Relaxed structures from a DFT study of CH2OH adsorbed on Rh(111) precovered with 1.9 acac per nm²

They can include metastable forms and reference structures, such as a clean host or a free molecule. Learned potentials proposed many of the starting structures, and made any amorphous part.

A slab (C16H24O7Rh100), relaxed in rev-vdW-DF2 with the first 50 atoms held:
147
Lattice="13.4753 0 0 -6.7377 11.67 0 0 0 25" pbc="T T F"
Rh 0 1.556 6
Rh 2.695 1.556 6
Rh 5.39 1.556 6
Rh 8.085 1.556 6
Rh 10.78 1.556 6
Rh -1.347 3.89 6
Rh 1.348 3.89 6
Rh 4.043 3.89 6
Rh 6.738 3.89 6
Rh 9.433 3.89 6
Rh -2.695 6.224 6
Rh 0 6.224 6
Rh 2.695 6.224 6
Rh 5.39 6.224 6
Rh 8.085 6.224 6
Rh -4.043 8.558 6
Rh -1.347 8.558 6
Rh 1.348 8.558 6
Rh 4.043 8.558 6
Rh 6.738 8.558 6
Rh -5.39 10.892 6
Rh -2.695 10.892 6
Rh 0 10.892 6
Rh 2.695 10.892 6
Rh 5.39 10.892 6
Rh 1.348 0.778 8.2
Rh 4.043 0.778 8.2
Rh 6.738 0.778 8.2
Rh 9.433 0.778 8.2
Rh 12.128 0.778 8.2
Rh 0 3.112 8.2
Rh 2.695 3.112 8.2
Rh 5.39 3.112 8.2
Rh 8.085 3.112 8.2
Rh 10.78 3.112 8.2
Rh -1.347 5.446 8.2
Rh 1.348 5.446 8.2
Rh 4.043 5.446 8.2
Rh 6.738 5.446 8.2
Rh 9.433 5.446 8.2
Rh -2.695 7.78 8.2
Rh 0 7.78 8.2
Rh 2.695 7.78 8.2
Rh 5.39 7.78 8.2
Rh 8.085 7.78 8.2
Rh -4.043 10.114 8.2
Rh -1.347 10.114 8.2
Rh 1.348 10.114 8.2
Rh 4.043 10.114 8.2
Rh 6.738 10.114 8.2
Rh 1.34 2.336 10.344
Rh -1.342 7.008 10.339
Rh 1.353 7.006 10.35
Rh -5.389 9.34 10.342
Rh 2.689 0.019 10.371
Rh 5.388 0.026 10.382
Rh 13.447 0.004 10.413
Rh 4.045 2.34 10.352
Rh 6.752 2.308 10.42
Rh 9.439 2.341 10.364
Rh 12.129 2.316 10.42
Rh -2.694 4.68 10.389
Rh 0.002 4.68 10.377
Rh 2.699 4.682 10.369
Rh 5.377 4.657 10.37
Rh 8.083 4.658 10.355
Rh -4.031 6.988 10.376
Rh 4.03 7.004 10.422
Rh 6.75 6.984 10.393
Rh -2.677 9.337 10.36
Rh 0.005 9.337 10.351
Rh 2.704 9.321 10.378
Rh 5.384 9.335 10.374
Rh 1.35 11.666 10.354
Rh 4.04 11.666 10.359
Rh 10.77 1.634 12.55
Rh -1.346 3.89 12.514
Rh 1.33 3.895 12.482
Rh 6.737 3.907 12.5
Rh 5.392 6.22 12.527
Rh -4.061 8.588 12.503
Rh 1.344 8.604 12.514
Rh 6.752 8.555 12.506
Rh -5.395 10.852 12.505
Rh -2.695 10.877 12.514
Rh -0.025 10.892 12.509
Rh 0.023 1.549 12.647
Rh 2.672 1.508 12.58
Rh 5.402 1.554 12.614
Rh 8.117 1.568 12.604
Rh 4.081 3.885 12.601
Rh 9.416 3.956 12.624
Rh 0.02 6.197 12.584
Rh 2.672 6.214 12.633
Rh 8.078 6.235 12.607
Rh -2.663 6.256 12.55
Rh -1.385 8.574 12.616
Rh 4.032 8.561 12.591
Rh 2.663 10.885 12.552
Rh 5.368 10.889 12.704
O 9.571 1.255 14.271
C 2.777 2.793 14.415
C -0.047 7.452 14.417
C 3.033 11.569 14.498
O 0.721 1.547 14.605
C 2.061 1.519 14.643
O 5.103 2.089 14.573
H 2.129 3.673 14.593
C 9.099 4.426 14.614
O 1.965 6.139 14.6
O -2.373 6.76 14.567
C -1.479 7.772 14.631
H 0.643 8.309 14.59
O 4.234 8.852 14.609
C 4.208 3.075 14.656
O 8.604 5.777 14.736
C 0.631 6.163 14.666
C 4.487 11.251 14.655
C 4.98 9.916 14.834
H 9.41 6.356 14.86
H 8.331 3.747 15.01
H 11.828 0.384 15.101
H 10.059 4.327 15.143
H 6.812 8.841 15.217
H -4.448 11.134 15.231
H 1.031 11.24 15.241
H 0.21 4.115 15.276
H 5.583 4.55 15.421
C 2.651 0.458 15.539
H 3.747 0.472 15.515
H -2.851 9.209 15.463
C 2.069 10.997 15.517
C 4.564 4.184 15.62
H 3.853 5.02 15.56
C 0.008 5.148 15.598
C -1.825 8.852 15.632
H -1.136 9.706 15.565
C 6.23 9.678 15.64
H 2.192 9.908 15.595
H -1.077 5.287 15.668
H 6.854 10.579 15.694
H 2.279 11.451 16.503
H 2.305 0.642 16.573
H 4.544 3.773 16.646
H 0.46 5.287 16.596
H -1.765 8.429 16.652
H 5.927 9.384 16.661

A slab (C16H24O7Rh100), relaxed in rev-vdW-DF2 with the first 50 atoms held:
147
Lattice="13.4753 0 0 -6.7377 11.67 0 0 0 25" pbc="T T F"
Rh 0 1.556 6
Rh 2.695 1.556 6
Rh 5.39 1.556 6
Rh 8.085 1.556 6
Rh 10.78 1.556 6
Rh -1.347 3.89 6
Rh 1.348 3.89 6
Rh 4.043 3.89 6
Rh 6.738 3.89 6
Rh 9.433 3.89 6
Rh -2.695 6.224 6
Rh 0 6.224 6
Rh 2.695 6.224 6
Rh 5.39 6.224 6
Rh 8.085 6.224 6
Rh -4.043 8.558 6
Rh -1.347 8.558 6
Rh 1.348 8.558 6
Rh 4.043 8.558 6
Rh 6.738 8.558 6
Rh -5.39 10.892 6
Rh -2.695 10.892 6
Rh 0 10.892 6
Rh 2.695 10.892 6
Rh 5.39 10.892 6
Rh 1.348 0.778 8.2
Rh 4.043 0.778 8.2
Rh 6.738 0.778 8.2
Rh 9.433 0.778 8.2
Rh 12.128 0.778 8.2
Rh 0 3.112 8.2
Rh 2.695 3.112 8.2
Rh 5.39 3.112 8.2
Rh 8.085 3.112 8.2
Rh 10.78 3.112 8.2
Rh -1.347 5.446 8.2
Rh 1.348 5.446 8.2
Rh 4.043 5.446 8.2
Rh 6.738 5.446 8.2
Rh 9.433 5.446 8.2
Rh -2.695 7.78 8.2
Rh 0 7.78 8.2
Rh 2.695 7.78 8.2
Rh 5.39 7.78 8.2
Rh 8.085 7.78 8.2
Rh -4.043 10.114 8.2
Rh -1.347 10.114 8.2
Rh 1.348 10.114 8.2
Rh 4.043 10.114 8.2
Rh 6.738 10.114 8.2
Rh 2.702 0.005 10.35
Rh 0.003 4.67 10.35
Rh 6.737 6.997 10.35
Rh -5.384 9.339 10.343
Rh 2.689 9.329 10.347
Rh 5.397 9.35 10.348
Rh 0.028 0.01 10.41
Rh 10.793 0.001 10.358
Rh 1.34 2.338 10.383
Rh 4.044 2.346 10.371
Rh 6.729 2.314 10.365
Rh 9.455 2.321 10.379
Rh 12.129 2.326 10.366
Rh -2.698 4.679 10.376
Rh 2.718 4.667 10.402
Rh 5.388 4.667 10.357
Rh 8.082 4.654 10.352
Rh -1.358 7.006 10.377
Rh 1.354 6.992 10.358
Rh 4.05 7.014 10.433
Rh 9.418 6.973 10.397
Rh -2.69 9.328 10.353
Rh -0.007 9.31 10.416
Rh -1.359 11.669 10.408
Rh 1.36 11.65 10.384
Rh 2.68 1.593 12.5
Rh 8.095 1.558 12.512
Rh -1.345 3.911 12.504
Rh 1.345 3.921 12.523
Rh 6.756 3.875 12.547
Rh 9.43 3.875 12.507
Rh -0.01 6.202 12.502
Rh -4.064 8.547 12.523
Rh 4.054 8.613 12.534
Rh 6.742 8.592 12.486
Rh -2.7 10.941 12.547
Rh -0.017 10.892 12.517
Rh 2.635 10.878 12.54
Rh 0.01 1.575 12.595
Rh 5.41 1.562 12.588
Rh -2.734 6.209 12.593
Rh 8.043 6.22 12.587
Rh 5.398 6.298 12.553
Rh 1.31 8.533 12.569
Rh -5.358 10.896 12.587
Rh 5.414 10.897 12.574
Rh 10.781 1.562 12.7
Rh 4.055 3.906 12.702
Rh 2.683 6.266 12.655
Rh -1.375 8.552 12.687
O 6.561 5.905 14.287
O 3.524 10.094 14.304
O -3.862 10.521 14.278
C 6.375 4.544 14.498
C -3.695 9.164 14.488
C 4.624 10.93 14.522
O -0.342 1.643 14.623
O 5.173 1.821 14.607
C 2.524 6.897 14.621
C 10.922 0.683 14.664
C 4.922 4.216 14.66
O -2.57 6.403 14.661
O 1.818 8.155 14.703
C -2.25 8.789 14.659
C 11.841 1.77 14.841
C 4.424 2.881 14.828
H 2.491 8.888 14.822
C -1.888 7.442 15.016
H 9.933 0.806 15.127
H 4.335 5.005 15.146
H 1.921 6.141 15.147
H 3.522 7.011 15.074
H -1.652 9.575 15.145
H 2.596 1.774 15.171
H -1.643 3.913 15.161
H 8.377 4.277 15.247
H 7.762 8.814 15.159
H 5.754 9.319 15.384
H 7.284 2.876 15.533
C 7.351 3.972 15.505
H 8.894 7.495 15.545
C -4.688 8.584 15.472
C 3.149 2.629 15.596
C 11.429 2.994 15.619
H 2.492 3.509 15.613
C 5.554 10.383 15.579
H 6.5 10.94 15.597
H 10.339 3.086 15.699
H -0.274 6.259 15.795
C -0.806 7.193 16.028
H -0.097 8.024 16.094
H 7.112 4.373 16.509
H -4.516 9.039 16.466
H 3.418 2.358 16.633
H -1.615 2.912 16.634
H 5.07 10.469 16.571
H -1.298 7.061 17.008

A slab (C16H24O7Rh100), relaxed in rev-vdW-DF2 with the first 50 atoms held:
147
Lattice="13.4753 0 0 -6.7377 11.67 0 0 0 25" pbc="T T F"
Rh 0 1.556 6
Rh 2.695 1.556 6
Rh 5.39 1.556 6
Rh 8.085 1.556 6
Rh 10.78 1.556 6
Rh -1.347 3.89 6
Rh 1.348 3.89 6
Rh 4.043 3.89 6
Rh 6.738 3.89 6
Rh 9.433 3.89 6
Rh -2.695 6.224 6
Rh 0 6.224 6
Rh 2.695 6.224 6
Rh 5.39 6.224 6
Rh 8.085 6.224 6
Rh -4.043 8.558 6
Rh -1.347 8.558 6
Rh 1.348 8.558 6
Rh 4.043 8.558 6
Rh 6.738 8.558 6
Rh -5.39 10.892 6
Rh -2.695 10.892 6
Rh 0 10.892 6
Rh 2.695 10.892 6
Rh 5.39 10.892 6
Rh 1.348 0.778 8.2
Rh 4.043 0.778 8.2
Rh 6.738 0.778 8.2
Rh 9.433 0.778 8.2
Rh 12.128 0.778 8.2
Rh 0 3.112 8.2
Rh 2.695 3.112 8.2
Rh 5.39 3.112 8.2
Rh 8.085 3.112 8.2
Rh 10.78 3.112 8.2
Rh -1.347 5.446 8.2
Rh 1.348 5.446 8.2
Rh 4.043 5.446 8.2
Rh 6.738 5.446 8.2
Rh 9.433 5.446 8.2
Rh -2.695 7.78 8.2
Rh 0 7.78 8.2
Rh 2.695 7.78 8.2
Rh 5.39 7.78 8.2
Rh 8.085 7.78 8.2
Rh -4.043 10.114 8.2
Rh -1.347 10.114 8.2
Rh 1.348 10.114 8.2
Rh 4.043 10.114 8.2
Rh 6.738 10.114 8.2
Rh 0.002 4.67 10.349
Rh 6.741 6.999 10.347
Rh -5.386 9.336 10.347
Rh 2.691 9.337 10.341
Rh 0.027 0.005 10.411
Rh 2.706 0 10.357
Rh 10.793 0.003 10.355
Rh 1.339 2.329 10.377
Rh 4.046 2.339 10.369
Rh 6.728 2.311 10.363
Rh 9.451 2.318 10.38
Rh 12.128 2.326 10.365
Rh -2.696 4.678 10.374
Rh 2.721 4.658 10.384
Rh 5.393 4.666 10.359
Rh 8.082 4.654 10.351
Rh -1.358 7.008 10.375
Rh 1.353 7.006 10.355
Rh 4.06 7.025 10.426
Rh 9.421 6.975 10.401
Rh -2.691 9.331 10.354
Rh -0.028 9.331 10.399
Rh 5.396 9.349 10.356
Rh 1.346 11.649 10.396
Rh -1.356 11.667 10.422
Rh 2.68 1.59 12.5
Rh 8.104 1.572 12.506
Rh -1.338 3.912 12.504
Rh 1.346 3.913 12.519
Rh 9.434 3.88 12.506
Rh 0.021 6.213 12.509
Rh 2.685 6.224 12.525
Rh -4.061 8.546 12.529
Rh 1.318 8.534 12.514
Rh 6.736 8.588 12.492
Rh 2.667 10.868 12.511
Rh 0.01 1.569 12.592
Rh 5.402 1.575 12.576
Rh 6.756 3.879 12.551
Rh -2.727 6.202 12.582
Rh 8.042 6.22 12.586
Rh 5.384 6.309 12.558
Rh 4.007 8.588 12.595
Rh -5.358 10.889 12.591
Rh -2.702 10.934 12.552
Rh 0.017 10.898 12.647
Rh 5.409 10.886 12.57
Rh 10.787 1.566 12.698
Rh 4.05 3.909 12.709
Rh -1.364 8.541 12.691
O 6.578 5.922 14.273
O 3.505 10.093 14.305
O -3.856 10.504 14.293
C 6.377 4.566 14.5
C -3.678 9.147 14.503
C 4.611 10.926 14.514
O -0.336 1.632 14.618
O 5.164 1.859 14.594
O -2.548 6.402 14.62
C 10.923 0.684 14.659
C 4.921 4.254 14.658
C -2.233 8.788 14.668
C 0.34 11.18 14.711
H 7.669 0.445 14.804
C 11.849 1.765 14.839
C 4.408 2.922 14.809
C -1.793 7.439 14.885
H 9.942 0.82 15.137
H 4.333 5.06 15.119
H 1.91 10.081 15.1
H -0.665 11.339 15.127
H 2.583 1.812 15.153
H -1.623 3.909 15.166
H 7.779 8.757 15.166
H -1.63 9.559 15.159
H 8.373 4.277 15.255
H -0.005 6.303 15.258
O 0.947 10.1 15.344
H 5.737 9.307 15.366
C 7.342 3.996 15.518
C -4.665 8.55 15.481
C 3.136 2.668 15.578
H 7.253 2.902 15.567
C 11.444 2.99 15.62
H 2.477 3.547 15.596
H 8.946 7.464 15.556
C 5.548 10.372 15.562
H 6.497 10.925 15.575
H 10.354 3.088 15.699
C -0.556 7.155 15.692
H 0.1 8.029 15.765
H 7.109 4.419 16.513
H -4.506 9.009 16.475
H 3.406 2.396 16.614
H -1.602 2.904 16.634
H 5.071 10.458 16.557
H -0.88 6.854 16.705

A slab (C16H24O7Rh100), relaxed in rev-vdW-DF2 with the first 50 atoms held:
147
Lattice="13.4753 0 0 -6.7377 11.67 0 0 0 25" pbc="T T F"
Rh 0 1.556 6
Rh 2.695 1.556 6
Rh 5.39 1.556 6
Rh 8.085 1.556 6
Rh 10.78 1.556 6
Rh -1.347 3.89 6
Rh 1.348 3.89 6
Rh 4.043 3.89 6
Rh 6.738 3.89 6
Rh 9.433 3.89 6
Rh -2.695 6.224 6
Rh 0 6.224 6
Rh 2.695 6.224 6
Rh 5.39 6.224 6
Rh 8.085 6.224 6
Rh -4.043 8.558 6
Rh -1.347 8.558 6
Rh 1.348 8.558 6
Rh 4.043 8.558 6
Rh 6.738 8.558 6
Rh -5.39 10.892 6
Rh -2.695 10.892 6
Rh 0 10.892 6
Rh 2.695 10.892 6
Rh 5.39 10.892 6
Rh 1.348 0.778 8.2
Rh 4.043 0.778 8.2
Rh 6.738 0.778 8.2
Rh 9.433 0.778 8.2
Rh 12.128 0.778 8.2
Rh 0 3.112 8.2
Rh 2.695 3.112 8.2
Rh 5.39 3.112 8.2
Rh 8.085 3.112 8.2
Rh 10.78 3.112 8.2
Rh -1.347 5.446 8.2
Rh 1.348 5.446 8.2
Rh 4.043 5.446 8.2
Rh 6.738 5.446 8.2
Rh 9.433 5.446 8.2
Rh -2.695 7.78 8.2
Rh 0 7.78 8.2
Rh 2.695 7.78 8.2
Rh 5.39 7.78 8.2
Rh 8.085 7.78 8.2
Rh -4.043 10.114 8.2
Rh -1.347 10.114 8.2
Rh 1.348 10.114 8.2
Rh 4.043 10.114 8.2
Rh 6.738 10.114 8.2
Rh 1.339 2.335 10.341
Rh -1.347 7.01 10.34
Rh 1.352 7.001 10.345
Rh -5.386 9.336 10.35
Rh 0.004 9.326 10.346
Rh 1.353 11.662 10.349
Rh 2.688 0.009 10.367
Rh 5.388 0.008 10.35
Rh 4.043 2.335 10.362
Rh 6.747 2.315 10.421
Rh 9.431 2.341 10.357
Rh 12.103 2.329 10.383
Rh 8.06 4.646 10.394
Rh -2.705 4.687 10.386
Rh -0.004 4.683 10.37
Rh 2.709 4.68 10.393
Rh 5.377 4.66 10.377
Rh -4.036 6.995 10.382
Rh 4.03 6.999 10.421
Rh 6.748 6.983 10.399
Rh 2.707 9.316 10.371
Rh 5.385 9.332 10.373
Rh -2.679 9.356 10.412
Rh 4.04 11.663 10.356
Rh 6.712 11.655 10.385
Rh 5.458 1.493 12.533
Rh 0.003 1.551 12.519
Rh 10.787 1.63 12.55
Rh -1.343 3.88 12.512
Rh 1.325 3.851 12.49
Rh -2.664 6.246 12.548
Rh 5.39 6.24 12.524
Rh -4.068 8.596 12.519
Rh 1.354 8.595 12.504
Rh 6.759 8.565 12.511
Rh -5.404 10.889 12.518
Rh 0.005 10.858 12.494
Rh 2.679 10.875 12.543
Rh 8.138 1.547 12.581
Rh 2.661 1.55 12.603
Rh 6.704 3.856 12.568
Rh 9.425 3.948 12.614
Rh 0.016 6.188 12.577
Rh 2.656 6.204 12.628
Rh 8.077 6.231 12.611
Rh -1.376 8.553 12.618
Rh 4.033 8.557 12.59
Rh -2.68 10.908 12.588
Rh 4.009 3.89 12.664
Rh 5.38 10.896 12.717
O 4.58 0.736 14.306
O 9.577 1.242 14.262
C -0.077 7.464 14.436
O 6.122 3.301 14.487
C 3.034 11.554 14.49
C 3.502 1.54 14.562
C 9.126 4.418 14.61
C 0.629 6.181 14.635
O 1.967 6.206 14.585
O -2.389 6.736 14.573
C -1.51 7.759 14.646
H 0.597 8.328 14.62
O 4.249 8.838 14.612
C 3.696 3.007 14.66
C 4.908 3.799 14.716
O 8.607 5.761 14.729
C 4.487 11.238 14.662
C 4.987 9.904 14.843
H 9.407 6.35 14.854
H 8.373 3.728 15.009
H 5.594 5.823 15.031
H 11.809 0.373 15.129
H 2.837 3.509 15.119
H 10.097 4.348 15.121
H 0.417 4.118 15.214
H 6.818 8.828 15.23
H 1.026 11.233 15.225
H -4.434 11.564 15.266
H -2.915 9.188 15.434
H -1.042 5.115 15.52
C 0.055 5.11 15.531
C 4.892 5.099 15.488
H 3.893 5.547 15.547
C 2.063 10.987 15.506
C 2.538 0.929 15.56
H 1.602 1.503 15.617
C -1.885 8.85 15.623
H -1.214 9.717 15.551
H 2.184 9.898 15.586
C 6.236 9.664 15.654
H 6.87 10.558 15.711
H 5.269 4.895 16.506
H 2.268 11.443 16.493
H 3.01 0.912 16.559
H 0.41 5.292 16.562
H -1.833 8.444 16.651
H 5.93 9.371 16.674
